First-principles data

r²SCAN run on monoclinic La2NiPdO6 [C2/m] finished: average spin moment m_s per Ni site including the moments it induces = 1.91 μB
HSE06 run on C10H7ClN4 [P-1] finished: calculated energy band gap = 3.98 eV
r2SCAN+rVV10 run on orthorhombic Tl2CaBr4 [Pbam] finished: bulk/shear modulus ratio = 2.41, longitudinal speed of sound = 2.43 km/s, speed of sound (transverse waves) = 1.25 km/s, mean sound velocity v_m = 1.40 km/s, θ_D = 129 K, minimum lattice thermal conductivity = 0.26 W/mK
r²SCAN run on trigonal RaTiTeO6 [P-31c] finished: Ti 3d PDOS per atom integrated over occupied states = 1.9, centroid of the occupied Ti 3d PDOS (E_VBM = 0) = -2.64 eV, Te 5s PDOS per atom integrated over occupied states = 0.7, centroid of the occupied Te 5s PDOS (E_VBM = 0) = -8.73 eV, Te 5p PDOS per atom integrated over occupied states = 1.2, centroid of the occupied Te 5p PDOS (E_VBM = 0) = -4.83 eV
r2SCAN+U+rVV10 run on monoclinic ScCrCl6 [C2] finished: unsigned quadrupole coupling constant (QCC) of Cr = 1.01 MHz, highest NQR transition frequency for Cr = 0.526 MHz
r²SCAN run on tetragonal Sr2SmCu2TaO8 [P4/mmm] finished: K_0 = 151 GPa
r²SCAN run on tetragonal Mg4TaPd15 [P4/mmm] finished: N(E_F) with SOC = 0.73 per eV per atom
r²SCAN run on orthorhombic YSc2As3 [Immm] finished: small-sphere absorption in water over the 400–700 nm range = 12 μm²/μm³, small-sphere absorption in water over the 700–1350 nm range = 3.7 μm²/μm³